Computed values

m-zirconia, interstitial aluminum diffusion, path: the lowest for long-range travel within one plane, charge +3 | r2SCAN (remark: it may have changed its form; not checked against measurements) | migration barrier Em (ε_biaxial = -2%, (001) plane) 2.357 eV